Calculated properties

Formula; Space group; Case; Functional; Result
NaCrW2O8; P2/c; -; r²SCAN+U; magnetization M 0.0 μB per atom
Cu3GeSe4; Pmn21; neutral Cu vacancy, Cu-rich; r²SCAN; formation energy 0.9 eV
CdTi8Sn15O32; Cm; -; r²SCANh; calculated energy gap 1.9 eV
LaBiO3; R3c; Hg on Bi's site; the study of a defect (r²SCAN, against HSE06's band edges); defect formation energy (DFE) with EF at the center of the band gap, under defect-favoring growth conditions 0.55 eV
Ce4Rh4Si3; C2/c; -; r²SCAN, from the Fermi surface; mean free-carrier plasma frequency ωpl 1.40 eV
Zr5Sb3Se; P63/mcm; -; GGA-PBEsol; "ρ 7.96 g/cm³; decomposition energy ΔEd (compound minus competing phases) 18 meV atom⁻¹; DOS(EF) 0.63 per eV per atom"
HgCd2S3; Cc; Li incorporated on the Hg sublattice; r²SCAN+rVV10, against HSE06's band edges; "donor ionisation energy (EC − ED) 1.35 eV; acceptor level position above Ev 0.18 eV; distance of the deepest charge transition level from the closer band edge 0.18 eV"
ordered Ta0.875Nb0.125; I4/mmm; -; r²SCAN; B0 200 GPa